Calculated properties

Compound	Space group	Case	Theory	Result
Ca<sub>2</sub>InRh<sub>4</sub>Sb<sub>3</sub>	C222	Bi on the Sb site (4-fold site), sublattice concentration 1/9	DFT-r2SCAN	cell parameter a 6.179 Å; unit-cell parameter b 6.183 Å; cell length c 11.08 Å; average distance from the dopant site to its 4 nearest neighbors 2.744 Å; volumetric strain based on volume per atom 0.767 %
ZrMoSi	Pnma	(010) surface, 7.0 Å film	r²SCAN+SOC	electronic density of states near the Fermi level (within about 0.2 eV) 0.555 states/eV per atom